Calculated properties

HSE06 on r2SCAN geometries predicts that Ge on an interstitial site at the Shockley partial with a 30° angle between Burgers vector and dislocation line in elemental silicon in Fd3̄m (Burgers vector 1/6⟨112⟩, line along ⟨110⟩, glide plane (111), core structure: glide set, with its core atoms paired along the line, one defect per 15.4 Å of line) (remark: the same calculation in r2SCAN missed its lab check) has a dislocation binding energy with the Fermi level at the middle of the band gap, positive if attractive, defect charge +2 in the bulk and 0 at the dislocation core of 1.65 eV and a defect–dislocation binding energy for q = 0, positive for attraction of 1.75 eV.